Relaxed structures from a DFT study of an In vacancy near the interface of Al2O3 on In-terminated InP(001)

They can include metastable forms and reference structures, such as a clean host or a free molecule. Learned potentials proposed many of the starting structures, and made any amorphous part.

A periodic cell (Al116H4In111O196P96, charge -1), relaxed in HSE06:
523
Lattice="11.8136 11.8136 0 -11.8136 11.8136 0 0.3338 0.4991 31.6408" pbc="T T T"
In -5.401 5.692 0.021
In -5.396 17.527 0.03
O -3.973 10.807 0.107
O 7.811 10.784 0.124
In 0.496 11.945 0.081
In -11.316 11.954 0.079
In -2.851 3.06 0.181
In -0.337 6.313 0.188
In -2.854 14.874 0.16
In -0.354 18.123 0.186
In 2.732 3.329 0.255
In 2.722 15.119 0.254
In -5.766 11.836 0.436
In 6.029 11.829 0.454
In -2.921 9.212 0.9
In 8.881 9.203 0.922
In -8.91 9.089 0.981
In 2.91 9.098 0.997
P 4.498 4.754 1.595
P 4.491 16.546 1.577
P -1.536 4.652 1.723
P -4.425 13.583 1.707
P 7.374 13.579 1.722
P -1.562 16.464 1.715
P 1.533 1.715 1.84
P -4.512 7.459 1.776
P 7.285 7.463 1.822
P 10.594 10.782 1.847
P 1.506 13.517 1.842
P 1.333 7.438 1.88
P -1.205 10.76 1.861
P 1.331 19.234 1.852
P -7.294 10.627 2.041
P 4.493 10.646 2.088
In 0.001 3.201 3.215
In -2.873 12.11 3.201
In 8.931 12.115 3.223
In -0.028 15.012 3.201
In -5.929 15.08 3.172
In 5.838 15.055 3.185
In 3.023 17.871 3.227
In -2.986 6.086 3.284
In 3.04 6.091 3.251
In -5.878 8.956 3.345
In -2.997 17.878 3.311
In 0.006 20.944 3.304
In 5.939 8.997 3.398
In 0.011 9.134 3.359
In -8.845 12.144 3.405
In 2.898 12.142 3.454
P -4.35 10.54 4.648
P -4.459 4.616 4.742
P 1.533 4.634 4.723
P 7.45 10.59 4.715
P 1.501 16.434 4.7
P -1.494 19.432 4.707
P -1.466 1.771 4.755
P -7.425 7.568 4.778
P -1.481 7.596 4.755
P 4.383 7.602 4.826
P -10.292 10.564 4.786
P -7.273 13.583 4.778
P -1.489 13.579 4.753
P 4.438 13.612 4.817
P -4.459 16.408 4.809
P 1.441 10.6 4.902
In 0.032 17.968 6.146
In 0.01 0.251 6.204
In -2.955 3.191 6.241
In 3.009 3.198 6.249
In 0.056 6.144 6.205
In -2.976 9.078 6.21
In 8.886 9.103 6.222
In -5.829 11.974 6.17
In 5.93 12.053 6.208
In 5.888 17.893 6.218
In 5.922 6.135 6.262
In -8.859 9.08 6.258
In 2.957 9.126 6.316
In -0.069 12.149 6.33
In -2.92 14.972 6.304
In 2.855 14.989 6.329
P -1.468 16.563 7.631
P 1.515 1.707 7.683
P 4.504 4.625 7.746
P -1.435 4.664 7.676
P -4.424 7.572 7.658
P 1.447 7.658 7.746
P 7.383 7.66 7.701
P -7.349 10.568 7.663
P 4.423 10.64 7.739
P 10.372 10.574 7.688
P 7.407 13.511 7.711
P 4.423 16.457 7.717
P 1.489 19.41 7.694
P -1.69 10.67 7.798
P -4.284 13.266 7.8
P 1.305 13.631 7.883
In -2.913 6.137 9.147
In -5.852 9.102 9.103
P -2.924 12.017 9.133
In 0.038 3.184 9.161
In 2.999 6.156 9.177
In 5.903 9.127 9.183
In -0.024 9.188 9.242
In 8.897 12.037 9.175
In -8.813 12.051 9.156
In 2.871 12.092 9.213
In -5.754 14.986 9.235
In 5.917 14.988 9.181
In -2.956 17.959 9.158
In 2.999 17.972 9.184
In 0.017 20.895 9.167
In -0.319 15.122 9.436
P -4.25 10.673 10.388
P -4.388 4.67 10.621
P 1.505 4.678 10.627
P -7.287 7.636 10.625
P -1.44 7.596 10.638
P -7.322 13.523 10.614
P 10.392 13.511 10.641
P 1.524 16.534 10.644
P -1.421 19.405 10.645
P 1.508 22.39 10.618
P 4.477 7.605 10.661
P 7.427 10.564 10.651
P 1.346 10.712 10.737
P 4.434 13.536 10.652
P -4.189 16.346 10.69
In -2.144 14.665 11.724
In 2.893 9.114 12.033
In -5.687 12.161 12.032
In 3.009 3.206 12.069
In 0.051 6.14 12.146
In -5.825 6.157 12.131
In -2.86 9.141 12.071
In 8.914 9.062 12.1
In 11.865 12.038 12.142
In 5.955 12.076 12.092
In 2.96 15.04 12.115
In 8.921 15.02 12.085
In -5.753 17.881 12.05
In 3.01 20.914 12.052
In -0.312 12.298 12.186
In 0.097 17.98 12.174
P -7.239 10.593 13.385
P -4.115 13.65 13.37
P 4.528 4.636 13.533
P 4.455 10.526 13.459
P 1.525 1.77 13.565
P -1.418 4.64 13.612
P -4.309 7.63 13.581
P 1.526 7.622 13.617
P 10.356 10.548 13.596
P 1.521 13.577 13.603
P 7.45 13.571 13.554
P -1.346 16.404 13.561
P 4.497 16.479 13.576
P -4.31 19.36 13.6
P 1.569 19.5 13.626
P -1.462 10.489 13.676
In 5.989 9.128 14.917
In -5.808 9.191 14.94
In 3.034 12.047 14.899
In -8.703 12.071 14.859
In -5.739 14.952 14.921
In 3.042 6.09 15.001
In -2.912 12.107 15.009
In 8.904 12.087 15.038
In 3.024 17.942 15.04
In 0.044 3.19 15.141
In -2.858 6.096 15.132
In -0.044 8.983 15.135
In 5.941 14.987 15.061
In -2.815 17.831 15.08
In -0.019 20.867 15.103
In 0.087 15.03 15.152
P 1.458 22.583 16.337
P 4.617 7.561 16.419
P 1.411 10.723 16.369
P 7.269 10.738 16.433
P -7.098 13.315 16.388
P 4.66 13.265 16.448
P 4.628 19.42 16.42
P -4.532 10.781 16.46
P 1.585 4.687 16.56
P -1.396 13.464 16.601
P 10.401 13.459 16.611
P -4.349 16.37 16.58
P 7.433 16.401 16.609
P 1.605 16.52 16.601
P -1.303 19.246 16.68
P -1.328 7.414 16.754
In 2.962 9.085 17.426
In 2.97 20.932 17.43
In -3.004 9.111 17.517
In 8.81 9.082 17.49
In -8.738 14.735 17.61
In 3.057 14.727 17.646
In -5.472 18.21 17.924
In -5.494 6.433 17.95
In 0.33 0.455 18.132
In 0.304 12.262 18.142
In -2.966 14.77 18.119
In 8.826 14.781 18.127
In 0.463 6.141 18.431
O 1.489 7.922 18.359
In 6.045 12.145 18.442
In -5.765 12.158 18.433
In 0.487 17.975 18.436
O 1.497 19.765 18.353
O -4.521 8.103 18.587
O 7.299 8.077 18.57
O 1.517 2.036 18.751
O 1.503 13.836 18.771
O -4.049 13.206 19.134
O 7.762 13.204 19.134
O -7.395 15.11 19.145
O 4.421 15.109 19.162
H -2.229 4.011 19.276
O -9.12 10.124 19.299
O 2.702 10.097 19.297
O -3.186 10.209 19.346
O 8.634 10.193 19.32
H -2.242 15.826 19.28
O 3.347 5.962 19.67
Al 1.316 8.974 19.74
O -7.491 12.475 19.739
O 3.351 17.781 19.678
Al 1.323 20.804 19.743
O -6.178 10.235 19.816
O 5.645 10.234 19.795
O 4.32 12.468 19.761
O 0.666 4.583 19.894
Al -4.678 9.279 19.91
Al 7.141 9.264 19.886
O 0.669 16.397 19.897
O -5.77 17.616 19.936
Al 4.569 4.8 19.988
O -0.382 9.336 20.011
O 11.505 11.787 20.043
Al 4.57 16.614 20.001
O 6.041 17.623 19.952
O -0.376 21.155 20.012
O -0.303 11.782 20.066
Al 1.107 2.909 20.216
Al 1.102 14.722 20.228
Al -1.72 10.633 20.316
Al 10.09 10.63 20.299
Al -7.833 10.828 20.315
Al 3.978 10.816 20.311
O -0.114 6.929 20.628
O -0.113 18.744 20.615
Al -7.454 14.027 20.729
Al 4.358 14.024 20.741
Al -3.872 13.219 20.943
Al 7.941 13.22 20.945
O -0.412 2.449 21.006
O -0.418 14.264 21.011
Al 3.05 6.778 21.14
O 2.244 8.303 21.102
O -5.585 13.976 21.116
O 6.229 13.978 21.122
Al 3.051 18.595 21.148
O 2.249 20.123 21.1
O 2.571 2.912 21.218
O 2.57 14.728 21.227
O -2.309 12.246 21.326
O 9.505 12.242 21.315
Al 0.403 5.478 21.382
O -4.679 8.21 21.375
O 7.135 8.204 21.359
Al 0.403 17.293 21.38
Al -5.645 6.694 21.524
Al 6.168 6.688 21.508
Al -0.865 8.321 21.5
Al -0.864 20.136 21.494
O -2.267 9.523 21.6
O -7.089 15.808 21.576
O 4.725 15.81 21.59
O -2.272 21.334 21.584
O -3.305 14.855 21.692
O 8.512 14.854 21.69
Al -0.461 12.584 21.77
Al 11.355 12.58 21.756
O -8.657 10.635 21.98
O 3.159 10.632 21.979
Al -1.576 3.232 22.128
O 2.069 5.621 22.128
O 4.51 6.883 22.126
O -4.531 11.95 22.137
O 7.285 11.952 22.138
Al -1.58 15.049 22.131
Al -5.145 15.467 22.112
Al 6.668 15.469 22.12
O 2.067 17.439 22.131
O 4.509 18.699 22.137
O -7.563 12.964 22.33
O 4.252 12.969 22.345
O -0.928 4.869 22.395
O -0.928 16.686 22.393
O -10.605 12.698 22.539
O 1.21 12.7 22.546
O -4.926 17.234 22.533
O 6.888 17.236 22.544
Al 3.029 4.053 22.582
O -1.981 7.37 22.636
Al 2.135 9.239 22.619
Al 3.028 15.87 22.588
O -1.979 19.185 22.63
Al 2.135 21.054 22.621
Al -3.371 8.55 22.673
O 0.317 9.031 22.687
Al -3.374 20.362 22.661
O 0.317 20.842 22.684
Al -5.887 12.872 22.799
Al 5.928 12.872 22.805
Al -2.886 11.505 23
Al 8.93 11.503 22.994
Al -8.987 12.124 22.984
Al 2.827 12.121 22.989
O -0.99 11.446 23.19
O 10.825 11.441 23.177
O -0.879 2.299 23.462
O -0.879 14.114 23.463
Al -1.609 6 23.644
O -5.345 14.471 23.56
O 6.476 14.47 23.566
Al -1.609 17.817 23.642
O 1.574 3.7 23.762
O 2.86 8.084 23.779
O -3.306 9.967 23.848
O 8.511 9.963 23.838
O 1.575 15.517 23.768
O 2.858 19.899 23.782
Al 0.978 2.018 23.945
O 4.108 4.732 23.862
O 4.106 16.548 23.871
Al 3.783 6.543 23.956
O -4.247 7.695 24.023
O 7.565 7.694 24.013
Al -0.071 10.206 23.972
Al 0.983 13.833 23.95
Al 3.783 18.36 23.968
Al -0.073 22.018 23.969
Al -4.626 6.002 24.241
O 1.758 10.31 24.23
O -3.025 12.904 24.159
O 8.794 12.898 24.161
Al -4.624 17.813 24.23
O 1.754 22.124 24.229
O -2.93 16.997 24.445
O -2.93 5.185 24.452
O -9.065 13.024 24.535
O 2.748 13.021 24.542
O -0.144 6.337 24.601
O -5.706 12.237 24.581
O 6.112 12.233 24.585
O -0.144 18.152 24.601
Al -4.528 13.537 24.786
Al 7.292 13.531 24.79
Al 1.138 5.081 24.862
O 5.266 6.825 24.865
Al 1.138 16.898 24.867
O 5.268 18.643 24.872
Al -1.579 13.458 25.113
Al 10.236 13.458 25.115
Al 2.366 8.948 25.241
Al 2.364 20.766 25.243
Al -3.677 8.953 25.285
Al 8.137 8.951 25.277
O 0.206 1.415 25.415
O 2.572 5.93 25.378
O -0.85 9.562 25.413
O 0.206 13.234 25.418
Al -6.832 16.389 25.391
Al 4.983 16.379 25.395
O -5.086 16.572 25.41
O 6.728 16.57 25.416
O 2.571 17.749 25.386
O -0.853 21.375 25.411
O -5.491 9.569 25.596
O 6.323 9.565 25.589
O -2.407 7.588 25.76
O -2.409 19.4 25.754
Al -3.357 4.127 25.909
Al -0.491 7.756 25.872
Al -3.358 15.944 25.906
Al -0.491 19.569 25.871
O -1.657 3.322 25.993
Al 5.373 8.157 26.048
O -1.659 15.137 25.995
Al -6.441 8.161 26.056
Al -5.772 11.25 26.06
Al 6.043 11.245 26.064
Al -8.169 13.218 26.058
Al 3.646 13.212 26.062
O -7.261 14.794 26.132
O 4.555 14.786 26.136
O -4.038 14.306 26.231
O 7.779 14.302 26.235
O 1.209 8.304 26.375
O 3.694 8.738 26.36
O 1.207 20.119 26.376
O 3.692 20.56 26.36
O 0.994 4.279 26.453
O -2.124 12.285 26.508
O 9.69 12.283 26.514
O 0.995 16.095 26.457
O -7.279 11.834 26.744
O 4.535 11.826 26.746
O -3.255 9.724 26.89
O 8.556 9.724 26.883
Al -1.578 10.52 26.882
Al 10.235 10.518 26.883
Al 0.709 0.977 27.003
O 4.457 5.335 27.019
Al 0.712 12.793 27.004
O 4.459 17.142 27.021
Al 2.576 5.087 27.137
Al 2.576 16.902 27.145
O -0.754 6.54 27.21
Al -2.518 6.647 27.242
O 0.213 11.179 27.248
O -0.756 18.357 27.21
Al -2.52 18.463 27.239
O 0.214 22.989 27.245
Al -0.44 3.595 27.252
O -5.288 7.458 27.258
O 6.518 7.462 27.259
O -9.464 13.256 27.306
O 2.352 13.254 27.31
Al -0.442 15.41 27.252
O -3.208 5.055 27.446
O -4.918 12.09 27.417
O 6.896 12.087 27.423
O -3.212 16.872 27.443
Al -3.432 13.112 27.597
Al 8.383 13.107 27.603
Al 2.566 8.087 27.747
Al 2.564 19.902 27.746
Al -7.046 15.468 27.891
Al 4.769 15.462 27.894
O -0.31 1.999 28.055
O 1.896 6.427 28.107
O -0.309 13.814 28.055
O 1.893 18.242 28.113
Al 7.633 8.869 28.247
Al 5.512 6.335 28.278
Al -4.174 8.864 28.251
Al 5.517 18.142 28.273
O 3.029 3.798 28.366
O -1.023 9.429 28.422
O 3.031 15.61 28.371
O -1.029 21.248 28.426
Al -6.464 12.19 28.533
Al 5.349 12.181 28.54
O 4.123 19.367 28.54
Al 0.246 6.14 28.568
O 4.119 7.556 28.553
O 6.073 9.688 28.649
O -6.969 13.903 28.632
O 4.845 13.896 28.632
O 6.122 16.443 28.645
O -5.698 16.451 28.645
Al 0.241 17.956 28.57
O -2.996 7.478 28.664
O -5.732 9.679 28.652
O -3.303 14.508 28.75
O 8.527 14.505 28.748
O -3.002 19.296 28.659
O -0.163 4.436 28.829
Al 0.382 10.373 28.777
O -0.168 16.251 28.829
O 1.971 21.348 28.849
Al 0.379 22.19 28.779
O 1.974 9.531 28.851
Al -8.789 13.75 28.937
Al 3.027 13.744 28.942
Al -3.973 16.082 28.915
Al 7.847 16.075 28.917
O 9.168 12.149 29.076
O -2.64 12.15 29.06
O -8.157 11.956 29.331
O 3.654 11.951 29.335
Al -1.178 13.04 29.426
Al 10.629 13.047 29.429
Al -6.667 8.552 29.575
Al 5.147 8.558 29.58
Al -1.822 8.406 29.676
O 8.458 9.556 29.747
Al -1.834 20.223 29.677
O -0.349 7.118 29.825
O -3.345 9.555 29.75
O -0.358 18.935 29.825
O -0.049 11.713 29.91
O -0.048 23.535 29.906
O -5.747 7.077 29.953
O 6.072 7.087 29.957
Al -8.816 10.512 29.96
Al 2.999 10.507 29.967
Al -3.814 11.211 29.986
Al 7.99 11.209 30
O -5.405 12.044 30.025
O 6.4 12.045 30.038
O 1.705 2.158 30.149
O 1.7 13.963 30.147
Al 0.539 3.5 30.19
Al 0.536 15.307 30.186
O -3.733 4.82 30.636
O -3.738 16.646 30.633
O -0.943 2.503 30.735
O -7.676 9.377 30.709
O 4.143 9.38 30.723
O -0.946 14.311 30.729
H 4.227 14.826 30.876
H -7.574 14.878 30.862
O 1.252 4.738 31.22
O 1.247 16.539 31.222
O -1.476 8.434 31.432
O -9.724 10.846 31.42
O 2.089 10.84 31.425
O -1.498 20.242 31.436
